Calculated properties

When the (100) surface of PdAs2 [Pa-3] is calculated with learned potential, on a structure that it relaxed and DFT didn't, the O adsorption energy from a machine-learned potential (structure relaxed with the same potential) is 1.41 eV, the MLIP adsorption energy of OOH (MLIP-relaxed structure) is 3.79 eV and the difference in adsorption energies (O minus OOH) from geometry optimisation with a machine-learned force field is -2.38 eV.
When the (001) surface of PtRh2Te2 [Cmcm] is calculated with PET-MAD, on a structure that it relaxed and DFT didn't, the O adsorption energy from a machine-learned potential (structure relaxed with the same potential) is 1.79 eV, the MLIP adsorption energy of OH (MLIP-relaxed structure) is 0.69 eV and the difference in adsorption energies (O minus OH) from geometry optimisation with a machine-learned force field is 1.09 eV.
We ran PET-MAD, on a structure that it relaxed and DFT didn't on the (2 0 1̄) surface plane of IrSe₂ [C2/m] and found that its O adsorption energy from a machine-learned potential (structure relaxed with the same potential) is 1.38 eV, its MLIP adsorption energy of OH (MLIP-relaxed structure) is -0.15 eV and its difference in adsorption energies (O minus OH) from geometry optimisation with a machine-learned force field is 1.53 eV.
When the (1 2 1) surface plane of Pd₄In [I4/m] is calculated with PET-MAD, on a structure that it relaxed and DFT didn't, the O adsorption energy from a machine-learned potential (structure relaxed with the same potential) is 1.30 eV, the MLIP adsorption energy of OH (MLIP-relaxed structure) is 0.27 eV and the difference in adsorption energies (O minus OH) from geometry optimisation with a machine-learned force field is 1.03 eV.